Computed values

Calculations on an In atom (bonded to 6 O at 2.12 to 2.41 Å) in amorphous indium-zinc oxide (2:1 In:Zn) (defect-free, melt-quenched sample 8) with LAK on r2SCAN geometries (remark: such values missed their lab check, which had only other elements; a learned potential made the glass; the sign means little, as η is near 1) yield a QCC C_Q for In-115 of -137 MHz. Calculations on an O atom (neighbours Ga at 1.80 Å (which has 4 O), Ga at 1.95 Å (5 O), Ga at 2.12 Å (4 O); 2.65 Å from the defect) at an O vacancy holding one H (charge 0; as H on metal; the missing O was bonded to 1 In and 2 Ga; nearest metals Ga at 1.8 Å, Ga at 2.2 Å, In at 2.2 Å, Ga at 2.9 Å and Ga at 3.3 Å) in amorphous indium-gallium oxide (1:5 In:Ga) with HSE06 on r2SCAN geometries (remark: a learned potential made the glass; it may ionize in a larger cell; this form is never the stable one in HSE06) yield an atomic s spin population ρs in the PAW sphere of 0.004 electrons and a p component of the local spin magnetization in the PAW sphere of 0.035 electrons. With PBE0-D3(BJ)//ωB97X-D3(BJ), we obtain for the reactant complex (RC) for the ligand-exchange reaction RuHCl₃ + BH₃ → RuH₂Cl₂ + BH₂Cl in the gas phase (in the singlet electronic state) (remark: not checked against measurements; a ground state's spin is unsure) a ΔH_298 with respect to the isolated reactants of -71.3 kJ mol⁻¹. Calculations on HNMe2 adsorbed on bare α-Al2O3(1-102) (coverage 0.82 per nm², intact) with rev-vdW-DF2//r2SCAN+rVV10 yield an E_slab+ads − E_slab − E_ads,free of -1.87 eV.